DFT results

Task: estimate the PBEsol result for CaZnOS (P6_3mc) ([11-20] axis strained uniaxially by +1.5%).
Answer: static dielectric constant 11.1

Q: What does PET-MAD-S 1.6 (machine-learned potential) give for K2NaIrH6 (Fm-3m)?
A: The volume is 13.0 Å³ per atom.

Q: What does MACE-MPA-0 (machine-learned potential) give for NiSn4 (I4/mmm) (-2.4% biaxial strain parallel to (001))?
A: The energy relative to the unstrained cell is 13.35 meV/atom and the mean in-plane stress, positive in tension is -3.879 GPa.

Q: What does PBEsol give for Al2Ru (P4/mmm)?
A: The density of states within about 0.2 eV of the Fermi level is 0.190 states/eV per atom, the shear modulus (Hill average) is 101.8 GPa, the Young's modulus (Hill average) is 254.0 GPa, the Poisson's ratio (Hill average) is 0.248, the longitudinal speed of sound in a polycrystal is 6.992 km/s and the transverse speed of sound in a polycrystal is 4.050 km/s.

Q: What does vdW-DF-cx give for FePd2Cu (Fmmm)?
A: The magnetic moment is 0.94 μB per atom.

Q: What does HSE06 give for Y4AgCd (P4/mmm) (cell parameters taken from Y4AgIn)?
A: The density of states within about 0.2 eV of the Fermi level is 1.174 states/eV per atom.

Q: What does LDA give for ordered Mg0.5Zn0.5Te (P-4m2)?
A: The calculated smallest direct gap is 1.574 eV.

Task: estimate the evGW0@r2SCAN result for Li4AgCl5 (R3m).
Answer: calculated band gap 5.51 eV

Q: What does GW (G0W0@HSE06) give for TaMnCoAl (F-43m) (at 3 GPa)?
A: The calculated band gap is 0.71 eV.

Task: estimate the SevenNet-0 (machine-learned potential) result for Ti3W2 (R-3m).
Answer: formation energy -0.24 eV per atom

Q: What does r2SCAN+SOC give for Ti3NbAl4 (C2/m)?
A: The formation energy is -0.45 eV per atom.

Q: What does r2SCAN give for Ir (R-3m)?
A: The lowest optical phonon at the zone centre (negative if imaginary) is 100.7 cm⁻¹.